Simulation summary

Within r2SCAN, a neutral gadolinium monovacancy in monoclinic BiGdO3 (space group Cm, monoclinic) (30 atoms per supercell, pure elements as reference) is found to have a ΔEf of 11.92 eV. Within r2SCAN, tetragonal Hf2Si2Ti (space group P4/mbm, tetragonal) is found to have a cell parameter a of 6.801 angstrom, a c lattice constant of 3.699 angstrom, a volumetric mass density of 8.948 g cm⁻³, an average nearest-neighbour interatomic distance of 2.574 angstrom and an average distance from Si to its 9 nearest neighbors of 2.691 angstrom. orthorhombic NiPd2Te2 (010) (space group Ibam, orthorhombic) (11.3 Å thick layer) was studied in HSE06, where its electron work function equals 4.73 eV. A tin dopant on an antimony site (site 3 of 3) in monoclinic Mo2Sb3 (space group C2/m, monoclinic) (1/18 substitution) was studied in PBEsol, where its substitution energy equals 0.02 eV.